Computed values

We ran DFT (r2SCAN) on ScNiGa (Pnma) and found that its interband ε_2 at 0.5 eV is 85, its interband ε_2 at 0.75 eV is 43, its interband ε_2 at 1 eV is 24, its interband ε_2 at 1.25 eV is 20, its interband ε_2 at 1.5 eV is 18 and its interband ε_2 at 2 eV is 20.
When SrCuInSe3 (P21/m) is calculated with r²SCAN+rVV10, the m*_DOS (electrons) is 0.18 m_e, the effective conduction band density of states (300 K) is 2e+18 cm⁻³, the gap to the next-higher conduction band is 0.38 eV, the effective hole mass is 1.0 m_e, the DOS effective mass m*_DOS (holes) is 4.0 m_e and the N_v at 300 K is 2e+20 cm⁻³.
When Lu2ReC2 (Pnma) is calculated with DFT (r2SCAN), the unscreened Drude plasma energy is 2.85 eV, the minimum unscreened plasma energy over polarizations is 2.48 eV, the lowest plasmon excitation energy is 17.89 eV, the percentage of solar radiation absorbed by an opaque slab is 54 %, the visible light transmission (VLT) through a 10 nm film is 30 % and the hyperbolic window width is 0.00 eV.
When AgWSbO6 (P-31c) is calculated with DFT (r2SCAN), the elastic tensor component C11 is 219 GPa, the elastic tensor component C12 is 141 GPa, the elastic tensor component C13 is 34.7 GPa, the elastic tensor component C33 is 61.5 GPa, the elastic tensor component C44 is 10.7 GPa and the elastic tensor component C15 is 0.2 GPa.
We ran DFT (r2SCAN) on AgHgVO4 (C2) and found that its convex hull distance ΔE_hull is 28 meV/atom, its cohesive energy per atom is 4.19 eV/atom, its ρ_calc is 7.08 g/cc and its formation energy E_f calculated with spin–orbit coupling (SOC) is -1.420 eV/atom.
When TiPt8 (I4/mmm) is calculated with DFT (r2SCAN), the mean atoms-in-molecules (AIM) charge on Ti is 1.72 e and the mean atoms-in-molecules (AIM) charge on Pt is -0.22 e.
When Gd3UO4Br4 (Amm2) is calculated with r²SCAN+rVV10, the net spin moment is 0.00 Bohr magnetons per atom.
When CaZn (Pnma) is calculated with DFT (r2SCAN), the hyperbolic window width is 0.00 eV and the mean interband ε″ (800–2500 nm) is 31.
When Y2Co2Al (C2/c) is calculated with DFT (r2SCAN), the elastic tensor component C46 is -0.8 GPa.
When Li2(OH)I (Pnma) is calculated with DFT (r2SCAN), the B/G is 2.24, the longitudinal wave speed c_L is 3.12 km s⁻¹, the S-wave velocity V_S is 1.65 km s⁻¹, the Debye-averaged speed of sound is 1.85 km s⁻¹, the T_Debye is 205 K and the κ_min is 0.50 W/m·K.
We ran DFT (r2SCAN) on ScZr2Si2 (P4/mbm) and found that its Sc 3d partial density of states at the Fermi level per eV per Sc atom is 0.93, its Zr 4d partial density of states at the Fermi level per eV per Zr atom is 0.95 and its Si 3p partial density of states at the Fermi level per eV per Si atom is 0.11.
We ran DFT (r2SCAN) on HoIrIn (P-62m) and found that its number of electrons in occupied 5d states per Ho atom is 2.1, its holmium 5d band centre (filled states only, Fermi level at zero) is -2.70 eV, its number of electrons in occupied 5d states per Ir atom is 8.2, its iridium 5d band centre (filled states only, Fermi level at zero) is -2.39 eV, its number of electrons in occupied 5s states per In atom is 1.1 and its indium 5s band centre (filled states only, Fermi level at zero) is -6.19 eV.
When orthorhombic Y2W3O12 (Pbcn) is calculated with DFT (r2SCAN), the G-modulus is 17.1 GPa, the Young's modulus E is 44.0 GPa, the Poisson ratio (ν) is 0.29, the ρ_calc is 4.27 g/cc, the bulk modulus is 30.9 GPa and the A_U is 1.1. Experiment gives it a density of 4.4 g/cm³.
When Cs2Sb (Pnma) is calculated with r²SCAN+rVV10, the computed min. direct gap is 0.70 eV and the bandgap calculated with spin–orbit coupling (SOC) is 0.54 eV.
We ran DFT (r2SCAN) on LaPt2Si2 (P4/nmm) and found that its interband ε_2 at 0.5 eV is 50, its interband ε_2 at 0.75 eV is 35, its interband ε_2 at 1 eV is 33, its interband ε_2 at 1.25 eV is 20, its interband ε_2 at 1.5 eV is 14 and its interband ε_2 at 2 eV is 12.
When TmPaS4 (P2/m) is calculated with r²SCAN+rVV10, the E_f is -2.00 eV/atom.
We ran DFT (r2SCAN) on LiSr2(CN2)I3 (Fd-3m) and found that its m*_DOS (electrons) is 1.0 m_e, its effective conduction band density of states (300 K) is 2.6e+19 cm⁻³, its gap to the next-higher conduction band is 0.00 eV, its effective hole mass is 3.8 m_e, its DOS effective mass m*_DOS (holes) is 7.6 m_e and its N_v at 300 K is 5.3e+20 cm⁻³.
When Sr2B2O5 (P21/c) is calculated with DFT (r2SCAN), the effective mass of electrons at an angle of 41° to the normal of the (100) plane is 0.44 m_e, the m_e* at 41° from c is 0.52 m_e and the m_e* along b is 0.59 m_e.
When In3Ga7 (C2/m) is calculated with DFT (r2SCAN), the number of electrons in occupied 4p states per Ga atom is 1.9 and the gallium 4p band centre (filled states only, Fermi level at zero) is -3.75 eV.
We ran DFT (r2SCAN) on Pr2Zn17 (R-3m) and found that its free-carrier plasma frequency is 4.14 eV, its rms band velocity at the Fermi level is 7.27 ×10⁵ m/s, its resistivity–mean free path product (ρλ) is 21.6 ×10⁻¹⁶ Ω m², its smallest intraband plasma frequency is 4.09 eV, its ħω_p (max) is 4.26 eV and its resistivity–mean free path product along the best axis is 21.0 ×10⁻¹⁶ Ω m².
We ran DFT (r2SCAN) on perovskite YGaO3 (Pnma) and found that its G-modulus is 94.3 GPa, its Young's modulus E is 244 GPa, its Poisson ratio (ν) is 0.30, its ρ_calc is 6.25 g/cc, its bulk modulus is 200 GPa and its A_U is 0.18.
We ran hybrid DFT (HSE06) on NH4BeCl3 (P1) and found that its computed min. direct gap is 6.71 eV and its bandgap calculated with spin–orbit coupling (SOC) is 6.66 eV.
When AuZr6N4 (Cmcm) is calculated with DFT (r2SCAN), the Au 5d partial density of states at the Fermi level per eV per Au atom is 0.13, the Zr 4d partial density of states at the Fermi level per eV per Zr atom is 0.53 and the N 2p partial density of states at the Fermi level per eV per N atom is 0.10.
When Ba4Au (I41/amd) is calculated with DFT (r2SCAN), the log-log slope of magnetic moment versus volume is -0.91 and the bulk modulus is 12.2 GPa.